Computed values

We ran r2SCAN+rVV10 on the reaction Ru(EtCp)2 → C14H17Ru* + H* (by C-H scission; Ru(EtCp)2 = bis(ethylcyclopentadienyl)ruthenium) at a full inhibitor layer of diethyl sulfide (bound by Et2S → C2H5S* + C2H5*; 2.5 per nm²) on Ru (0001), bare (1.57 nm² cell) (remark: not checked against measurements; an unconfirmed saddle; the inhibitors move aside, over an unknown barrier) and found that its ΔE<sub>TS</sub> (vs. separated reactants) is 0.69 eV, its energy barrier with respect to the adsorbed state is 1.49 eV and its TS energy on the inhibited surface relative to that on the uninhibited surface, each at its best site is 2.98 eV.

When HfF<sub>4</sub> adsorbed on α-cristobalite SiO<sub>2</sub>(101) with a mixed termination of 2.4 trimethylsiloxy and 2.4 OH nm⁻² (coverage 0.61 per nm², intact) is calculated with r2SCAN+rVV10 (remark: distant slab atoms move, so it may depend on the cell's size; one of several forms of this termination), the adsorption-induced deformation energy of the surface is 0.27 eV, the deformation energy of the adsorbate is 0.33 eV, the interaction energy between the deformed adsorbate and the deformed surface is -1.84 eV, the non-local van der Waals contribution to the adsorption energy is -0.40 eV, the change in zero-point energy upon adsorption is 0.03 eV and the ω<sub>max</sub> of the adsorbate (harmonic) is 678 cm⁻¹.

We ran ωB97M-V//ωB97X-D3(BJ) on the gas-phase dissociation Ru(acac)(CO)⁻ → Ru(CO) + acac⁻ (acac: acetylacetonato) (remark: not checked against measurements; a ground state's spin is unsure) and found that its dissociation energy at 0 K is 2.21 eV.

We ran ωB97M-V//ωB97X-D3(BJ) on the dissociation of SeF<sub>4</sub>⁻ into SeF<sub>3</sub>⁻ and F in the gas phase (remark: not checked against measurements) and found that its dissociation energy at 0 K is 2.94 eV.

When the gas-phase dissociation PMe2(NEt2) → PMe2 + NEt2 is calculated with ωB97M-V//ωB97X-D3(BJ) (remark: not checked against measurements), the bond dissociation energy at 0 K is 2.95 eV.

We ran r2SCAN+rVV10 + transition-state theory with a kT/h prefactor on O vacancy in the vicinity of the a-InGaZn<sub>4</sub>O<sub>7</sub>/a-Al<sub>2</sub>O<sub>3</sub> interface (6.7 Å into the amorphous InGaZn4O7 from interface 2, total charge 0, reaction: the O vacancy + H2 → 2 H on its cations) (remark: one path at one site in one model; not checked against measurements) and found that its log10(k<sub>f</sub>/s⁻¹) with zero-point energy correction at 125 °C is 5.1 and its log10(k<sub>f</sub>/s⁻¹) with zero-point energy correction at 400 °C is 8.5.

When YPb<sub>2</sub> [Cmcm, no. 63] (r2SCAN structure, axes c < a < b) is calculated with HSE06, the ρλ along the a axis at constant λ is 17.3 ×10⁻¹⁶ Ω m², the (ρ₀λ)_b, constant mean free path is 19.3 ×10⁻¹⁶ Ω m², the (ρ₀λ)_c, constant mean free path is 11.4 ×10⁻¹⁶ Ω m² and the ρ×λ figure of merit (constant mean free path, from the isotropic average of the conductivity tensor) is 15.2 ×10⁻¹⁶ Ω m².

We ran transition-state theory on r2SCAN+rVV10 on the reaction Hf(NMe2)4 → Hf(NMe2)3* + NMe2* (Hf(NMe2)4 = tetrakis(dimethylamido)hafnium) at a full inhibitor layer of butanethiol (bound by BuSH → C4H9S* + ½ H2; 5.9 per nm²) on Mo (110), bare (1.54 nm² cell, gas at 10 Pa) (remark: not checked against measurements; a surface atom is drawn up, over an unknown barrier; from a constrained structure, not a true saddle; with estimated vibrations) and found that its log10 A (s⁻¹), reaction from the adsorbed state, 250 °C is 9.0 and its base-10 logarithm of the unimolecular rate constant from the adsorbed state in s⁻¹ at 250 °C is -62.1.

We ran r²SCAN on the asymmetric 27.8° grain boundary (2 -8 7)/(-10 4 1) (Σ13) in fcc Al (remark: not checked against measurements; sensitive to the k-points) and found that its GBE is 0.62 J m⁻².

We ran transition-state theory on r2SCAN+rVV10 on the reaction Si-O + NH3 → Si-NH2 + H-O of one molecule with one Si-O bond in Si<sub>36</sub>O<sub>75</sub>H<sub>6</sub> model of amorphous SiO<sub>2</sub> with a 1:6 OH-to-Si ratio (at one 1.61 Å bond picked as typical, with the attacked Si bonded to 4 O, and the leaving O to 2 Si at an angle of 134° to the bond) (remark: not checked against measurements; the glass is a bond-switching model; rough, as the saddle's unstable mode wasn't resolved; no tunnelling or back reaction) and found that its base-10 logarithm of the ZPE-inclusive rate prefactor in s⁻¹ at 900 °C is 10.9.

When the reaction C2H5S* → C2H4 + S* + H* at a full inhibitor layer of ethanethiol (bound by EtSH + OH* → C2H5S* + H2O; 4.5 per nm²) on amorphous Al<sub>2</sub>O<sub>3</sub> with 7.2 OH/nm² (1.11 nm² cell) is calculated with r2SCAN+rVV10 (remark: one patch of a glass that a learned potential made; the slab has a lower form), the Bader net atomic charge of the reacting O at the saddle point is -1.60 e, the Bader net atomic charge of the reacting S at the saddle point is -1.45 e and the Bader net atomic charge of the reacting H at the saddle point is 0.44 e.

When polar orthorhombic (Pca21) HfO2 with Ga on 12.5% of the cation sites and Ta on 12.5% of the cation sites (stress-free, one quasi-random Hf24Ga4Ta4O64 cell) is calculated with r2SCAN+rVV10, the Ga effective coordination number is 5.4, the mean interatomic distance from Ga to its bonded neighbors is 2.008 Å, the Hf effective coordination number is 6.5, the mean interatomic distance from Hf to its bonded neighbors is 2.116 Å, the Ta effective coordination number is 6.4 and the mean interatomic distance from Ta to its bonded neighbors is 2.032 Å.

When a single ruthenium adatom on the (100) surface of copper with quarter-monolayer oxygen coverage is calculated with RPBE (remark: the same calculation in r2SCAN+rVV10 missed its lab check on metal adatoms; a lower site may have been missed; the adatom is metastable, as it's lower once it enters or rearranges the surface; functionals disagree on its spin; the added element's arrangement is assumed), the adsorption energy relative to the free atom (negative = bound) is -3.552 eV.

When the gas-phase reaction Ni(Me-amd)2 → Ni(Me-amd) + Me-amd (Me-amd: N,N'-dimethylacetamidinato) is calculated with PBE0-D3(BJ) (remark: not checked against measurements), the bond dissociation energy at 298 K (as an enthalpy) is 343.9 kJ mol⁻¹ and the reaction entropy at 298 K and 1 bar is 208 J/(mol K).

We ran r²SCAN on calcium-doped ZrO<sub>2</sub> in the polar Pca2_1 phase, Ca on 3.12% of cation sites with compensating V_O on 1.56% of O sites ((111) film at 0% biaxial strain, one quasi-random Zr31CaO63 cell, lowest unconstrained path found for polarization reversal in 32 formula units) (remark: not checked against measurements) and found that its polarization switching barrier is 27.7 meV per formula unit.

When IrI₂/IrSi(011), Si-terminated, axes b < a < c is calculated with rev-vdW-DF2, the d<sub>min</sub>(Ir–Si), adsorbate Ir to surface Si is 2.26 Å, the shortest bond between an Ir atom of the adsorbate and an Ir atom of the surface is 2.66 Å, the d<sub>min</sub>(I–Ir), adsorbate I to surface Ir is 2.99 Å and the longest Ir-I bond length in the adsorbate is 2.68 Å.

When the 180° polarization domain wall on (11-20) in wurtzite-structure Al<sub>0.417</sub>In<sub>0.583</sub>N (the armchair inversion boundary, one random arrangement of 240 sites) is calculated with LDA on r2SCAN+rVV10 geometries (remark: not checked against measurements), the domain wall formation energy (DWE) is 289 mJ/m² and the average barrier to domain-wall displacement by one step with the wall constrained to stay planar is 279 mJ/m².

We ran r2SCAN+rVV10 on the reaction AsH3(g) → AsH2* + H* (dissociative adsorption; AsH2 goes to the Si atom and H to the Ge atom) at two bonded surface atoms (bare Si and bare Ge) on otherwise hydrogen-terminated Si(110) surface (1.25 nm² cell) and found that its As-Si internuclear distance across the new bond in the optimized product structure is 2.39 Å and its H-Ge internuclear distance across the new bond in the optimized product structure is 1.54 Å.

We ran r2SCAN+rVV10 on the reaction N-H* + Ta(NtBu)(NEt2)3 → N-Ta(NtBu)(NEt2)2* + HNEt2 (first ligand exchange) on β-Si<sub>3</sub>N<sub>4</sub> (0001) surface with NH<sub>2</sub> and NH densities of 6.0 and 6.0 nm⁻², respectively (1.50 nm² cell) (remark: not checked against measurements; includes a rearrangement after desorption) and found that its energy required to desorb the gaseous product is -0.43 eV.

When the initial uptake of trimethylindium after the inhibitor (dimethylamino)trimethylsilane (100 Pa; a layer with a one-molecule gap in each cell wherever it stays) on bare molybdenum(110) versus amorphous SiO<sub>2</sub>, OH coverage 4.1 nm⁻² (precursor at 10 Pa) is calculated with transition-state theory on rev-vdW-DF2//r2SCAN+rVV10 (no better than guessing on published processes) (remark: this method missed its lab check on sticking probabilities; first steps on ideal surfaces, not a film's selectivity; one patch of a glass that a learned potential made; the slab has a lower form; this approach missed its lab check on selectivity; uptake on Mo(110) may be too high; uptake on SiO2 may be too high), the log10 of the uptake rate ratio of Mo(110) to SiO<sub>2</sub> at 150 °C is 8.4 and the log10 of the uptake rate ratio of Mo(110) to SiO<sub>2</sub> at 250 °C is 8.0.

We ran HSE06//r2SCAN+rVV10 on the removal of one surface atom as ZnCl2(g) on HCl-treated ZnO(10-10) (wurtzite, bare before treatment, 1.5 molecules adsorbed per nm²) (1.34 nm² cell) (remark: not checked against measurements; an upper bound) and found that its minimum removal energy over the sites sampled, any ligands coming from the surface is 2.96 eV.

When the reactant complex of the gas-phase ligand exchange Rh(CH2CHCH2)3 + Al(CH3)2Cl → Rh(CH2CHCH2)2Cl + Al(CH2CHCH2)(CH3)2 (singlet) is calculated with PW6B95-D3(BJ)//ωB97X-D3(BJ) (remark: not checked against measurements), the enthalpy relative to the separated reactants at 298 K is -64.9 kJ mol⁻¹.

When tetragonal (P42/nmc) ZrO<sub>2</sub> co-doped with Y on 12.5% and Ge on 6.25% of the cation sites, with compensating vacancies on 3.12% of the O sites (stress-free, one quasi-random Zr26Y4Ge2O62 cell) is calculated with r2SCAN+rVV10 (remark: not checked against measurements), the Hill bulk modulus, B<sub>H</sub> is 147 GPa and the shear modulus (Voigt–Reuss–Hill average) is 39 GPa.

We ran HSE06 on r2SCAN geometries (VASP) on Sc on Ga's site at the intrinsic stacking fault on (111) in GaP [F-43m] (charge 0) (remark: not checked against measurements) and found that its ΔE<sub>seg</sub> (site adjacent to the fault plane, nearest position, negative = segregation favored) is -0.105 eV.